compound  space group  system  method  remark  result
LaPdNi4  Cmmm  neutral Ni vacancy (8-fold site), 36-atom cell, from the pure elements  r2SCAN+rVV10  doubtful: a label or description may not fit the structure that was computed  ΔE_f 1.70 eV
tetragonal Ni10V2AsP  I4/mmm, tetragonal  -  r2SCAN meta-GGA  -  magnetic moment 0.24 μ_B/atom
BaMgF4  -  (010) film, about 7 Å thick  r2SCAN meta-GGA  -  ionization potential 8.72 eV
triclinic AlIn5As4Sb2  P1, triclinic  neutral vacant As site (Va_As) (site 1 of 4), 24-site supercell, all Δμ = 0 relative to the elemental phases  r2SCAN+SOC  doubtful: it includes the strain energy of another functional's geometry  ΔE_f 2.47 eV
tetragonal W5Ge4Si6  I4mm, tetragonal  -  optB86b-vdW  doubtful: it includes the strain energy of another functional's geometry  ΔE_f -0.14 eV per atom
tetragonal InNi5P  P4/mmm, tetragonal  substitutional Ag impurity at the Ni site (Ag_Ni) (12-fold site), on 1 of 20 sublattice sites  SOGGA  -  ΔE_sub 0.77 eV
LaFe3Ge2  P63/mmc  In substituting for Ge, 1 in 12  optPBE-vdW  -  DOS within ~0.4 eV of E_F 0.843 states/eV per atom; spin polarization ratio near the Fermi energy -23.15 %; total magnetic moment per cell 28.27 μB; largest local magnetic moment (spin contribution) 2.410 μB
tetragonal W2V5Ti  I4/mmm, tetragonal  substitutional Hf impurity at the Ti site (Hf_Ti), on 1 of 4 sublattice sites  r2SCAN meta-GGA  -  ΔE_sub 0.69 eV
monoclinic WNbGe2Si2 (100) surface  C2/m, monoclinic  t_film = 16.3 Å  optB88-vdW  -  electron work function 4.39 eV
YB  Cmcm  -  r2SCAN+D3(BJ)  -  DOS within ~0.2 eV of E_F 0.614 states/eV per atom; mean Fermi speed 4.511 10⁵ m/s
rhombohedral SnLiAs  R-3m, rhombohedral  -  GAM  doubtful: it relaxed to a cell whose proportions differ from the given one's by over 8%  mean atomic volume 25.8 Å3/atom
cubic CuRhYLa (110) surface  F-43m, cubic  t_film = 4.9 Å  r2SCAN+SOC  doubtful  DOS within ~0.2 eV of E_F 0.824 states/eV per atom
tetragonal PdCaBN (100) surface  P4/nmm, tetragonal  t_film = 5.6 Å  DFT-LDA  doubtful: it includes the strain energy of another functional's geometry  surface energy per unit area 1.57 J/m2
Hf2Zr3C2N3  R3m  B substituting for C (next to 3 Hf and 3 Zr), 1 in 8  HSE06 hybrid DFT  doubtful  ΔE_sub 1.25 eV
rhombohedral SnGe3Se3Te  R3m, rhombohedral  substitutional Cu impurity at the Sn site (Cu_Sn), on 1 of 4 sublattice sites  HSE06 hybrid DFT  doubtful  ΔE_sub 0.19 eV
trigonal Sn2Hf2S7Se  P3m1, trigonal  -  HSE06+D3(BJ)  -  calculated widest gap in the density of states around E_F 1.513 eV; calculated energy gap between occupied and unoccupied states 1.513 eV
triclinic Sc4TeS3Se  P-1, triclinic  -  r2SCAN meta-GGA  -  ΔE_f -1.97 eV per atom
monoclinic Sn4Al2Sr3 (010) surface  C2/m, monoclinic  t_film = 9.1 Å  v2-sregTM  -  DOS within ~0.2 eV of E_F 0.343 states/eV per atom
cubic La2SrO4  Fd-3m, cubic  substitutional Hf impurity at the La site (Hf_La), on 1 of 8 sublattice sites  r2SCAN meta-GGA  -  lattice parameter along the a axis 10.22 angstrom; doped-site bond distance d_avg, averaged over the 6 nearest neighbours 2.122 angstrom; change in cell volume per atom -2.928 %
rhombohedral Bi2CuCs5  R-3m, rhombohedral  -  WC  -  calculated widest gap in the density of states around E_F 0.357 eV; calculated energy gap between occupied and unoccupied states 0.357 eV
monoclinic AgCo4Nb3  C2/m, monoclinic  -  PBEsol+DMFT  -  maximum long-time d-shell magnetic moment in the paramagnetic phase 0.613 μB; max. instantaneous d moment 1.752 μB; quasiparticle mass renormalization 1.686
orthorhombic GaInCd4Ag2Se8  Amm2, orthorhombic  -  r2SCAN meta-GGA  -  ΔE_f -0.64 eV per atom
In3Ga2N5  I-4m2  P substituting for N (next to 4 Ga), 1 in 25  HSE06 hybrid DFT  -  ΔE_sub 0.98 eV
orthorhombic Sn3CoFe2  Cmmm, orthorhombic  -  PET-OMat-S (machine-learned potential)  -  mean atomic volume 17.8 Å3/atom
orthorhombic SrSb2Se4  Fdd2, orthorhombic  neutral antisite Sb on the Sr sublattice (Sb_Sr), 28-site supercell, all Δμ = 0 relative to the elemental phases  r2SCAN meta-GGA  -  ΔE_f 5.06 eV
tetragonal Al3NiPtRu  P4mm, tetragonal  neutral vacant Ni site (Va_Ni), 24 atoms/cell  r2SCAN meta-GGA  -  DOS within ~0.4 eV of E_F 0.310 states/eV per atom
YRu6P4  P-6m2  neutral P-on-Ru antisite (11-fold site), 33-atom cell, from the pure elements  MS0  doubtful: it includes the strain energy of another functional's geometry  ΔE_f 2.09 eV
trigonal Zn2RuZr3 (10-10) surface  P-3m1, trigonal  t_film = 4.0 Å  HSE06 hybrid DFT  doubtful  electron work function 3.73 eV
trigonal PdHfTe4  P-3m1, trigonal  substitutional I impurity at the Te site (I_Te) (next to 3 Pd), on 1 of 16 sublattice sites  rVV10  -  DOS within ~0.4 eV of E_F 0.526 states/eV per atom
monoclinic wolframite-type cupric tungstate (010) surface  -  t_film = 5.5 Å  HSE06 hybrid DFT  not the ground state  largest local magnetic moment (spin contribution) 0.786 μB
trigonal Hf4SeSTe6  P3m1, trigonal  -  rev-vdW-DF2  -  mean atomic volume 29.0 Å3/atom
orthorhombic InZnSr3 (001) surface  Cmcm, orthorhombic  t_film = 11.3 Å  r2SCAN meta-GGA  -  electron work function 2.87 eV